Hf₂SnGeO₈ [#71] was studied in LDA, where its calculated E_g equals 1.77 eV.
Within PET-OMat-S (machine-learned potential), NbVC [#156] is found to have a single-crystal elastic constant C44 of 55.69 GPa.
Within r²SCANh, YSc₂InN₄ [#119] (at a (001) biaxial strain of -0.75%) is found to have a calculated widest band gap in the vicinity of the Fermi level of 1.758 eV and a calculated E_gap (HOMO-LUMO) of 1.758 eV.
A sheet of ZrTiSe4 [P2/m] (2 layers) was studied in PBE+D3(BJ) (remark: doubtful), where its electronic density of states near the Fermi level (within about 0.2 eV) equals 0.167 states/eV per atom.
Within PBEsol, a neutral Te vacancy (next to 2 La and 4 Te) in a sheet of LaYTe6 (32-atom cell) is found to have a geometric thickness (center to center of the outermost atoms) of 9.278 Å, a mean outward relaxation of the nearest neighbours around the defect of 0.000 Å and a largest displacement magnitude among host-lattice atoms of 0.055 Å.
a Hg₂SSe(101̄0) slab [#186] (film 3.8 angstroms in thickness) was studied in PBE, where its E_surf equals 0.11 J/m2.
A 2D form of CdI2-type PtSe₂ (3 ML) was studied in rev-vdW-DF2 (remark: doubtful), where its electronic density of states near the Fermi level (within about 0.2 eV) equals 0.164 states/eV per atom.
The (001) surface of rock-salt MgSe [Fm-3m] (16.3 Å film) was studied in PBEsol, where its EA equals 3.43 eV.
Within WC, a neutral Sn-on-Ge antisite (site 5 of 6) in SnSi5Ge6 [Cm] (36-atom cell, from the pure elements) (remark: doubtful: it includes the strain energy of another functional's geometry) is found to have a ΔE_f of 0.38 eV.
Within LDA, Hf₂TiNiSi₄ [#6] (remark: doubtful: it includes the strain energy of another functional's geometry) is found to have an energy of mixing ΔE_mix (reference states: Ti₃NiSi₄ and Hf₃NiSi₄, both in space group Pm) of 17.05 meV/atom.
Within SevenNet-0 (machine-learned potential), the (10-10) surface of MgS [P63mc] (3.5 Å film) is found to have an E_surf of 0.43 J/m2.
Within HSE06, a 2D form of CrPS₄ [#12] (2 ML) is found to have a magnetization M of 0.50 μB per atom.
Within rSCAN, Ga_Ge in GeSi₄C₅ [#82] (1/4 substitution) (remark: doubtful: it includes the strain energy of another functional's geometry) is found to have a substitution energy of 1.15 eV.
Neutral Vac_Si in Hf₃Si₃N₈ [#146] (28 atoms per supercell, pure elements as reference) was studied in PBEsol, where its ΔE_f equals 7.84 eV.
Within LDA, Mg2CdZnO4 [P3m1] is found to have a lattice parameter a of 3.282 Å and a lattice constant c of 10.62 Å.
Pb_Fe in rhombohedral BiFeO₃ [#161] (1/6 substitution) was studied in PBE, where its net spin magnetic moment per cell equals 3.998 μ_B and its maximum spin magnetic moment on a single atom equals 3.723 μ_B.